First-principles data

Sr₃In₄Ge₂(110) surface (C2/m), 4.3 Å thick film by r²SCAN → mean nearest-neighbour (NN) spacing 2.805 Å, height difference between the highest and lowest nuclei in the film 2.997 Å, closest atom–atom distance 2.634 Å
K2Ti2O5 (C2/m), (010) surface, 3.8 Å film by HSE06 → mean nearest-neighbour (NN) spacing 1.918 Å, height difference between the highest and lowest nuclei in the film 3.156 Å, closest atom–atom distance 1.685 Å
TaW4Mo5 (P4/mmm), (101) surface, 9.3 Å film by r²SCAN → mean nearest-neighbour (NN) spacing 2.624 Å, height difference between the highest and lowest nuclei in the film 8.382 Å, closest atom–atom distance 2.548 Å
Fe₄CoAl, (110) thin film, t ≈ 8 Å, outermost Al atoms replaced with Sn by PBEsol → mean nearest-neighbour (NN) spacing 2.391 Å, thickness between the outermost atoms 7.188 Å, substituent–host NN distance in the slab 2.604 Å
ZnSnO₃(010) surface (Pnc2), 3.9 Å thick film by HSE06 → mean nearest-neighbour (NN) spacing 1.992 Å, height difference between the highest and lowest nuclei in the film 2.505 Å, closest atom–atom distance 1.946 Å
Sc4Pd2NiZn (R-3m), (11-20) surface, 9.2 Å film by r²SCAN → mean nearest-neighbour (NN) spacing 2.663 Å, height difference between the highest and lowest nuclei in the film 7.149 Å, closest atom–atom distance 2.568 Å
Mn₅Fe₂(100) surface (C2/c), 10.7 Å thick film by PBEsol (remark: doubtful) → mean nearest-neighbour (NN) spacing 2.354 Å, height difference between the highest and lowest nuclei in the film 9.970 Å, closest atom–atom distance 2.340 Å
In₄GaAs₂Sb₃(100) surface (I4̄m2), 4.4 Å thick film by r²SCAN → mean nearest-neighbour (NN) spacing 2.650 Å, height difference between the highest and lowest nuclei in the film 3.399 Å, closest atom–atom distance 2.391 Å
InAlSe₂(100) surface (P1̄), 4.9 Å thick film by PBEsol → mean nearest-neighbour (NN) spacing 2.584 Å, height difference between the highest and lowest nuclei in the film 2.590 Å, closest atom–atom distance 2.411 Å
Fe₄Ir(110) surface (I4/m), 9.1 Å thick film by PBEsol → mean nearest-neighbour (NN) spacing 2.426 Å, height difference between the highest and lowest nuclei in the film 8.194 Å, closest atom–atom distance 2.380 Å
Ru₆Al₅P(001) surface (Immm), 12.5 Å thick film by r²SCAN → mean nearest-neighbour (NN) spacing 2.503 Å, height difference between the highest and lowest nuclei in the film 10.74 Å, closest atom–atom distance 2.414 Å
SrRh2Al2 (P4/nmm), (100) surface, 8.6 Å film by r²SCAN → mean nearest-neighbour (NN) spacing 2.573 Å, height difference between the highest and lowest nuclei in the film 6.720 Å, closest atom–atom distance 2.387 Å
BaMgBi₂(100) surface (P4/nmm), 9.3 Å thick film by PBEsol → mean nearest-neighbour (NN) spacing 3.076 Å, height difference between the highest and lowest nuclei in the film 7.453 Å, closest atom–atom distance 2.777 Å
Sc2ZrIn (I4/mmm), (100) surface, 8.8 Å film by r²SCAN → mean nearest-neighbour (NN) spacing 3.048 Å, height difference between the highest and lowest nuclei in the film 6.575 Å, closest atom–atom distance 3.007 Å
FeIr₂(100) surface (C2/m), 9.3 Å thick film by r²SCAN (remark: not the ground state) → mean nearest-neighbour (NN) spacing 2.569 Å, height difference between the highest and lowest nuclei in the film 8.095 Å, closest atom–atom distance 2.548 Å
SrTiF₆, (110) thin film, about 9 Å thick, orientation given in the ordered crystal's axes, with bromine in place of the outermost fluorine by PBEsol → mean nearest-neighbour (NN) spacing 2.036 Å, thickness between the outermost atoms 9.809 Å, substituent–host NN distance in the slab 2.421 Å